First-principles data

Formula & Symmetry & System & Theory & Remark & Result \\
\hline
intermetallic Nb$_{6}$VPd & I4/mmm & substitutional platinum on the palladium site (Pt$_{Pd}$), site fraction 1/4 & optB88-vdW & - & near-Fermi-level density of states (DOS, window half-width ≈ 0.4 eV) 1.036 states/eV per atom \\
BaFeNiP$_{2}$ (barium iron nickel phosphide) & Imm2 & substitutional cesium on the barium site (Cs$_{Ba}$), site fraction 1/6 & r2SCAN meta-GGA & - & near-Fermi-level density of states (DOS, window half-width ≈ 0.4 eV) 0.497 states/eV per atom; net spin magnetisation per cell 0.000 μ_B; largest local magnetic moment (spin contribution) 2.410 μ_B \\
intermetallic HfFeCo$_{4}$ & F$\bar{4}$3m & - & HSE03 & - & near-Fermi-level density of states (DOS, window half-width ≈ 0.4 eV) 0.466 states/eV per atom; degree of spin polarisation around E$_{F}$ -23.88 %; largest local magnetic moment (spin contribution) 3.310 μ_B \\
intermetallic Pt$_{5}$Cu$_{3}$ & P1 & substitutional zinc on the platinum site (Zn$_{Pt}$) (site 4 of 5), site fraction 1/15 & DFT (PBEsol) & - & near-Fermi-level density of states (DOS, window half-width ≈ 0.4 eV) 0.798 states/eV per atom \\
intermetallic Ca$_{5}$LaAg$_{4}$Ga$_{2}$ & Cmmm & closely spaced impurity pair & r2SCAN meta-GGA & - & near-Fermi-level density of states (DOS, window half-width ≈ 0.4 eV) 0.647 states/eV per atom \\
C$_{2}$Si$_{5}$Sn & Pmm2 & - & GFN1-xTB (tight binding) & doubtful: it relaxed to a cell whose proportions differ from the given one's by over 8% & near-Fermi-level density of states (DOS, window half-width ≈ 0.4 eV) 0.373 states/eV per atom \\
WTi$_{3}$O$_{8}$ (tungsten titanium oxide) & Immm & neutral missing titanium atom (V$_{Ti}$) (site 2 of 2), supercell of 36 atoms & DFT-LDA & - & near-Fermi-level density of states (DOS, window half-width ≈ 0.4 eV) 0.363 states/eV per atom; net spin magnetisation per cell 0.006 μ_B; largest local magnetic moment (spin contribution) 0.001 μ_B \\
intermetallic NbMo$_{8}$ & I4/mmm & - & HSE06 hybrid DFT & - & near-Fermi-level density of states (DOS, window half-width ≈ 0.4 eV) 0.446 states/eV per atom \\
TiAu8 & I4/mmm & - & r2SCAN meta-GGA & - & near-Fermi-level density of states (DOS, window half-width ≈ 0.4 eV) 0.645 states/eV per atom \\
intermetallic CaPdIn & P31m & neutral missing palladium atom (V$_{Pd}$) (next to 3 Ca and 6 In), supercell of 27 atoms & WC & - & near-Fermi-level density of states (DOS, window half-width ≈ 0.4 eV) 0.493 states/eV per atom \\
intermetallic Sr$_{3}$PdGa$_{3}$ & P$\bar{1}$ & neutral missing gallium atom (V$_{Ga}$) (next to 2 Ga), supercell of 28 atoms & r2SCAN+SOC & - & near-Fermi-level density of states (DOS, window half-width ≈ 0.4 eV) 0.660 states/eV per atom \\
HfZrTa$_{2}$Se$_{8}$ (hafnium zirconium tantalum selenide) & - & 2D form & HSE12s & - & near-Fermi-level density of states (DOS, window half-width ≈ 0.4 eV) 0.336 states/eV per atom \\